Calculated properties

* reaction Ru(cymene)(tmm)* + O* → Ru(CH2C(CH)CH2)(cymene)* + OH* on Ru(0001) precovered with 5.0 O per nm², 1.59 nm² cell, cymene: p-cymene, tmm: trimethylenemethane: rev-vdW-DF2 d(C–H) at the transition state for the bond being cleaved 1.56 Å, H···O distance in the TS geometry (bond making) 1.28 Å, ν‡ (magnitude of the imaginary frequency, fixed slab) 1380 1/cm, net Bader charge on the adsorbate in the activated complex -0.50 e, ZPE(TS) − ZPE(reactant state) -0.18 eV
* Ta2N (space group P-31m), B trapped at a vacancy of Ta, B next to 5 Ta and 2 N, including the vacancy's formation, B taken from B2H6 with release of H2, removed Ta referred to the pure element: RPBE on rescaled r2SCAN geometries (remark: not checked against measurements; a site further from the vacancy may bind it more) dissolution energy neglecting zero-point vibrations 2.49 eV, solution energy including r2SCAN zero-point energy 2.18 eV
* gaseous SiCl2(PH3), name: dichloro(phosphine)silicon: binary-encounter-Bethe (BEB) theory on G0W0 levels//ωB97X-D3(BJ) (remark: not checked against measurements) total electron ionization cross section at 10 eV 0.345 Å², total electron ionization cross section at 12 eV 1.16 Å², total electron ionization cross section at 15 eV 3.45 Å², total electron ionization cross section at 20 eV 7.44 Å², total electron ionization cross section at 30 eV 12.4 Å², total electron ionization cross section at 50 eV 15.7 Å²
* monoclinic ZrO$_{2}$ (space group P2$_{1}$/c, no. 14), Mn$_{Zr}$ defect, charge -2, spin 5/2, about C1 symmetry: DD-PBE0 on HSE06 geometries combined contribution of all manganese atoms to the net spin magnetisation 4.65 electrons, combined contribution of all oxygen atoms to the net spin magnetisation 0.30 electrons, combined contribution of all zirconium atoms to the net spin magnetisation 0.05 electrons
* GaN(10-10) with coadsorbed NH$_{2}$ and H, one on each first-layer Ga and N atom, respectively, C atom (in C6H18HfN3; bonded to 3 H and N; one of 6 alike) of the adsorbed product of the step N-H* + Hf(NMe2)4 → N-Hf(NMe2)3* + HNMe2, coverage 1.01 per nm²: r2SCAN ΔSCF on r2SCAN+rVV10 geometries (remark: its lab check passed, but had no case like this; the product may have lower forms) C 1s BE (vs. E$_{vac}$ of the adsorbate-free surface, one-point calibration to experiment) 289.38 eV
* CHCHCHCHCO* → CCHCHCHCO* + H* on Pt(111): rev-vdW-DF2 (remark: this method missed its lab check) activation barrier relative to the adsorbed reactant 0.58 eV
* isolated (100)-oriented ZnO film with 6 cation layers, taken from the body-centred tetragonal P42/mnm structure, indexed on a 5.5 × 5.5 × 3.3 Å cell, 2×1 cell, with 2 HF taken up on each face per 36 Å² cell: one-shot HSE06 on r2SCAN+rVV10 orbitals and geometries (remark: not checked against measurements; sensitive to the arrangement of H; the k-mesh can miss a band edge) mean electron affinity χ of the two faces, referenced to the bulk conduction band minimum 5.58 eV
* clean Mo(110), O atom (bonded to C and Ru) of intact adsorbed Ru(acac)3, coverage 0.65 per nm²: RPBE ΔSCF on r2SCAN+rVV10 geometries (remark: not checked against measurements; partly dissociated, with a bond stretched by over 18%; at best metastable, as a reacted form is lower; a charge-transfer final state, so the main line may lie higher) XPS chemical shift of O 1s vs. O bonded to 2 H in H$_{2}$O(g) (adsorbate-free surface work function added) -4.06 eV
* gas-phase dissociation SnMe3(NSi2H6) → SnMe3 + NSi2H6: CCSD(T)//ωB97X-D3(BJ) (remark: not checked against measurements) bond cleavage energy at 0 K 3.91 eV
* a-InGaZnO (In:Ga:Zn = 3:1:1), O atom (bonded to 2 In, 1 Ga and 1 Zn; 2.63 Å from the defect) at an O vacancy (charge 0; the missing O was bonded to 2 In, 1 Ga and 1 Zn; nearest metals Ga at 1.4 Å, In at 2.0 Å, In at 2.2 Å, Zn at 2.6 Å and Ga at 3.2 Å): DFT (r2SCAN) (remark: such values missed their lab check; a learned potential made the glass; it may ionize in a larger cell) ¹⁷O quadrupole coupling constant (C_Q) -2.34 MHz, electric-field-gradient (EFG) asymmetry η 0.83
* a-InZnO (In:Zn = 1:3), Zn atom (bonded to 4 O; 3.99 Å from the defect) at interstitial H (charge +1; as a hydroxyl; nearest metals Zn at 2.3 Å, Zn at 2.4 Å, Zn at 2.5 Å, Zn at 2.8 Å and In at 3.3 Å): LAK on r2SCAN geometries (remark: such values missed their lab check; a learned potential made the glass; includes a lasting rearrangement of the glass) ⁶⁷Zn quadrupolar coupling constant C_Q 35.4 MHz
* the aqueous cleavage of the Si-O bond of Si(CH2Cl)(CH3)2-OSiH3 (a cluster model of a silylated oxide or low-k film) by acid hydrolysis with H3O⁺, 3 further explicit waters, etchant at 1 mol/L, direct path with no adduct: PBE0-D3(BJ)/SMD//B3LYP-D4 (remark: this method missed its lab check; probably too high, as the hydronium must stay beside the bond) overall free-energy barrier ΔG‡ (25 °C, largest climb from the reactants or any earlier minimum) 101.2 kJ mol⁻¹, log10(k$_{Eyring}$/s⁻¹) per bond at 25 °C with 1 mol/L etchant -4.9
* SrF2 (space group Fm-3m), (110) surface, fluorite-type structure, 16.4 Å slab, relaxed in the 1×1 cell, cut between atomic planes 2.05 Å apart, with Sr and F outermost on both sides: DFT (r2SCAN) (remark: may be a surface state) ionisation potential (vacuum level minus highest occupied level) 6.83 eV
* gaseous IrI4, name: iridium tetraiodide: G0W0@ωB97X-D3(BJ)//ωB97X-D3(BJ) (remark: not checked against measurements) IE of occupied level 1, numbered from the top with degenerate levels merged 8.5 eV, IE of occupied level 2, numbered from the top with degenerate levels merged 8.8 eV, IE of occupied level 3, numbered from the top with degenerate levels merged 8.9 eV, IE of occupied level 4, numbered from the top with degenerate levels merged 9.3 eV, IE of occupied level 5, numbered from the top with degenerate levels merged 9.5 eV, IE of occupied level 6, numbered from the top with degenerate levels merged 9.6 eV
* reaction AlH(N(CH3)2)2* → AlH(N(CH3)2)* + N(CH3)2* on Al-terminated Ni2Al3(10-11): optB88-vdW//rev-vdW-DF2 (remark: this method puts whole depositions too far uphill) surface reaction energy ΔE, each adsorbate in its own cell 0.22 eV
* oxygen interstitial (O_i) in the vicinity of the bixbyite In$_{2}$O$_{3}$(001)–amorphous Al$_{2}$O$_{3}$ interface, 2.7 Å into the amorphous Al2O3 from interface 2, bonded to 1 Al + 1 In + 1 O at charge +2, bonded to 3 Al at charge -2: TASK (remark: one site in one model; a metastable level in HSE06; the defect moves or rebonds away from this site; its depth differs with its charge; the same calculation in HSE06 missed its lab check) ε(0/-1) above E$_{V}$ of bixbyite In$_{2}$O$_{3}$ 1.81 eV
* PtSe$_{2}$/CuBiP$_{2}$S$_{6}$ heterostructure (monolayer on polar monolayer), √3×√3 on 1×1 cells, rotated by 30°, the polar layer strained to fit, the polar layer's dipole away from PtSe2, which lies on its side without the Cu: rev-vdW-DF2 (remark: not checked against measurements) PtSe$_{2}$ VB edge position relative to E$_{vac}$ below the polar layer -5.533 eV, CBO (PtSe$_{2}$ CBM minus polar-layer CBM) 0.026 eV, energy of the PtSe$_{2}$ conduction band bottom minus the vacuum energy under the polar layer -4.263 eV
* tetragonal Hf1 O4 Si1 (space group I4$_{1}$/amd, no. 141), (P$_{Si}$–La$_{Hf}$) defect complex, charge 0, atom: O with 1 P at 1.53 Å, 1 Hf at 2.24 Å and 1 La at 2.51 Å, 1.5 Å from the defect: r2SCAN ΔSCF (remark: such values missed their lab check) O 1s core-level shift relative to the perfect crystal 0.87 eV, O 1s BE shift due to initial-state effects, relative to the perfect lattice 0.67 eV, final-state term of the O 1s CLS (referenced to the defect-free bulk) 0.20 eV
* β-Ga2O3 (space group C2/m), S on O's site, charge +1, spin 1/2, on the O site with 3 Ga at a mean 1.91 Å, about C1 symmetry, nucleus: Ga with 3 O at 1.80 to 1.83 Å and 1 S at 2.22 Å, 2.22 Å from the atom with the most spin: hybrid DFT (HSE06) (remark: this charge is never the stable one; the isotropic part lacks core polarization) principal value of A(⁶⁹Ga) closest to zero -39.6 MHz, middle principal value of A(⁶⁹Ga) by magnitude -41.4 MHz, largest-magnitude principal value of the ⁶⁹Ga hyperfine tensor -44.7 MHz
* luzonite Ga$_{0.75}$Al$_{0.25}$As (space group P-43m, no. 215), Ta$_{Al}$ defect, an ordered alloy: hybrid DFT (HSE06) (remark: spin-orbit coupling matters here, and is left out; less sure for a partly filled d or f shell; a charge may not be stable) E(2+/1+) - E$_{VBM}$ 0.24 eV, E$_{CBM}$ - E(2+/1+) 1.43 eV
* amorphous In-Zn oxide (In:Zn = 1:1), O atom (bonded to 1 In and 3 Zn at 1.91 to 2.21 Å), defect-free, quenched sample 5: LAK on r2SCAN geometries (remark: such values missed their lab check; a learned potential made the glass) ¹⁷O quadrupole coupling constant (C_Q) 1.95 MHz
* clean Au(111), ordered monolayer of the amine C10H6F17N (R-NH2 → RNH2*, R = 1H,1H,2H,2H-perfluorodecyl): BEEF-vdW on rev-vdW-DF2 geometries (remark: this kind of calculation missed its lab check; without the herringbone reconstruction) energetically most favorable coverage on a per-molecule basis (out of 2.29, 2.75 and 3.43) 2.29 molecules/nm²
* otherwise clean GaSb(110) surface, reaction Al(CH3)2* → AlCH3* + CH3* (decomposition of an adsorbed fragment; the group's CH3 moves to a surface Ga atom that is bonded to its site, and its Al atom bonds to a surface Ga atom that is bonded to its site) at two bonded surface atoms (Ga-CH3 and Sb-Al(CH3)2), 1.58 nm² cell: r2SCAN+rVV10 (remark: the surface rearranged as it relaxed) Bader partial charge of the reacting antimony atom at the transition state -0.86 e, Bader partial charge of the reacting gallium atom at the transition state 0.50 e, Bader partial charge of the reacting aluminum atom at the transition state 2.04 e, Bader partial charge of the reacting carbon atom at the transition state -0.47 e
* Al1 N1, (Hf$_{Al}$–Ge$_{Al}$) defect complex, charge -1, spin 1/2, about Cs symmetry, nucleus: Al with 4 N at 1.88 to 1.90 Å, 5.3 Å from the atom with the most spin, mean of 2 alike: PBEsol on HSE06 geometries (remark: the isotropic part lacks core polarization) a$_{iso}$(²⁷Al) 10.6 MHz, ²⁷Al anisotropic hyperfine constant b (A∥ = a + 2b) 0.72 MHz